* amorphous SiO2 with 4.1 OH per 100 Å² of surface, GeCl4 adsorbed, 1.45 nm² cell: r2SCAN+rVV10 (remark: one patch of a glass that a learned potential made; the reference surface relaxed to a lower form; the slab has a lower form) difference in cell dipole moment, after minus before adsorption (positive if its positive end points outward) -0.09 e Å, vibrational zero-point term in the adsorption energy 0.02 eV, entropy change upon adsorption within the harmonic approximation, T = 250 °C, p = 1 bar -152 J/(mol K)